Task: estimate the r²SCAN result for Ba₂Pt₂In in C2/c.
Answer: elastic stiffness C11 77.6 GPa, elastic stiffness C12 39.3 GPa, elastic stiffness C13 51.8 GPa, elastic stiffness C22 84.1 GPa, elastic stiffness C23 45.2 GPa and elastic stiffness C33 92.3 GPa

Task: estimate the r²SCAN shifted to the HSE06 gap result for BiTiTaO₆ in P3̄1c.
Answer: zero-frequency electronic refractive index 2.31, high-frequency dielectric constant 5.35, n at 589 nm 2.41, Δn(λ → ∞) 0.048, double refraction for 589 nm light 0.045 and Abbe's number 18

Task: estimate the r²SCAN result for Mg₄Ga₂Al₅ in P2/m.
Answer: small-sphere absorption in water over the 400–700 nm range 6.1 μm²/μm³ and small-sphere absorption in water over the 700–1350 nm range 1.4 μm²/μm³

Q: What does r²SCAN+U give for LiCrGe2O6 in P21/c?
A: The net magnetization is 0.3 Bohr magnetons per atom.

Q: What does r²SCAN+SOC give for PbBiVO5 in P-1?
A: The spin-splitting energy ΔE (VB) is 0.00 meV, the valence-band spin-splitting strength α_v is 0.00 eV Å, the conduction-band spin splitting Δ_c is 0.00 meV and the spin-splitting coefficient α for conduction electrons is 0.00 eV Å.

Task: estimate the r²SCAN result for Ti₂MoGa in P4/mmm.
Answer: shear elastic modulus 61.8 GPa, Young's modulus (Y) 163 GPa, Poisson ratio (ν) 0.32, D_calc 6.89 g/cc, modulus of hydrostatic compression 151 GPa and universal anisotropy 0.07

Task: estimate the r²SCAN+rVV10 result for C₁₂H₄₀As₂Mn₃N₈S₈ in P1̄.
Answer: EFG V_zz (As) -4.20 ×10²¹ V/m², EFG asymmetry (As) 0.38, unsigned quadrupole coupling constant (QCC) of As 31.6 MHz and highest-frequency As NQR line 16.2 MHz

Q: What does r²SCAN+U give for MnInTeO6 in Pc?
A: The mean Bader atomic volume of manganese is 8.0 Å³, the mean Bader atomic volume of indium is 11.3 Å³, the mean Bader atomic volume of tellurium is 8.6 Å³ and the mean Bader atomic volume of oxygen is 12.7 Å³.

Task: estimate the r²SCAN+SOC result for ZnMnCr₄Se₈ in F4̄3m.
Answer: spin magnetisation 0.67 T

Q: What does r²SCAN give for Ca₄Zn₃Ga₅ in Pm?
A: The per-atom electron population of the occupied Zn(3d) states is 10, the band center ε_3d − E_F of occupied Zn states is -7.36 eV, the per-atom electron population of the occupied Ga(4s) states is 1.4, the band center ε_4s − E_F of occupied Ga states is -6.33 eV, the per-atom electron population of the occupied Ga(4p) states is 3.1 and the band center ε_4p − E_F of occupied Ga states is -2.23 eV.

Q: What does r²SCAN give for K₄InO₃ in P1̄?
A: The electron density-of-states effective mass is 0.77 m₀, the effective DOS N_c (T = 300 K) is 1.7e+19 cm⁻³, the CB1–CB2 separation is 1.21 eV, the m_h* is 5.3 m₀, the DOS effective mass m*_DOS (holes) is 7.0 m₀ and the 300 K effective density of valence-band states N_V is 4.7e+20 cm⁻³.

Q: What does r²SCAN give for RbClF₄ in I4/mcm?
A: The hole effective mass in the ab plane is 43 m₀ and the hole eff. mass (c direction) is 15 m₀.